Simulation summary

With r2SCAN meta-GGA, we obtain for Mg5PdIn2 in I4/mmm, #139 (biaxially strained by -1% in the (001) plane) a V/N of 19.9 Å^3/atom.
With r2SCAN meta-GGA, we obtain for TiRuAl5 in P4/mmm, #123 a computed VBM–CBM gap of 0.00 eV.
Calculations on Ba2HfGeO6 in P4/mmm, #123 with DFT-LDA yield an electron effective mass of 0.30 m0.
With r2SCAN meta-GGA, we obtain for Sc3Ir2Ag3 in P-62m, #189 a V/N of 18.4 Å^3/atom.
Calculations on thiourea phase V (CH4N2S) (at 8 GPa) with vdW-DF (remark: doubtful) yield a m_h* (harmonic average over directions) of 1.004 m0.
With OFR2, we obtain for LaLuCu2Ni2 in P-3m1, #164 a DOS within ~0.2 eV of E_F of 0.621 states/eV per atom.
Calculations on RbTlIn2Cl4 in P2/m, #10 with GGA-PBEsol (remark: doubtful) yield an electron effective mass of 0.38 m0.
With r2SCAN meta-GGA, we obtain for Co6SiGe3 in Cm, #8 (-1.2% strain applied along the [001] axis) a computed VBM–CBM gap of 0.00 eV.
Calculations on C10CdMn2O10 in P-1, #2 with CAM-B3LYP yield a computed minimum vertical band gap of 7.135 eV.
With RPA@r2SCAN, we obtain for FeGaSn in Pmmm, #47 (remark: not the ground state; doubtful: it includes the strain energy of another functional's geometry) a heat of formation of 0.05 eV/atom.
With GGA-PBEsol, we obtain for MoGaF6 in Fm-3m, #225 a V/N of 15.2 Å^3/atom.
Calculations on InGaS2 in P3m1, #156 with r2SCAN+D3(BJ) yield a bulk modulus K of 33 GPa.
With GGA-PBEsol, we obtain for BeZnSeTe in Pmm2, #25 (biaxially strained by -2% in the (010) plane) (remark: doubtful) an ε_s of 9.8.
With HSE06 hybrid DFT, we obtain for Pb6SSeTe4 in Cm (-3% biaxial strain in the (100) plane) a lattice parameter a of 19.92 Å, a unit-cell parameter b of 4.364 Å, a lattice constant c of 8.817 Å, a crystallographic density D_x of 8.286 g/cc, an average nearest-neighbour interatomic distance of 3.020 Å and a shortest bond length from Se to its first coordination sphere of 2.935 Å.
Calculations on BeO in P42/mnm (+2% biaxial strain in the (100) plane) with mBEEF yield a threshold energy for strong absorption (10 per micrometer) of 8.865 eV, a R(589 nm) of 6.048 %, a refractive index at a wavelength of 589 nm of 1.652, an optical extinction coefficient at a wavelength of 589 nm of 0.000, a refractive index at a wavelength of 193 nm of 1.775 and an optical extinction coefficient at a wavelength of 193 nm of 0.000. In the lab, unstrained BeO (hexagonal, P63mc) shows a refractive index of 1.72 (at 589 nm).
Calculations on LaGa2 in P6/mmm, #191 (biaxially strained by -2.4% in the (11-20) plane) with r2SCAN meta-GGA (remark: without LO-TO splitting) yield a highest Γ-point phonon frequency of 261 cm⁻¹.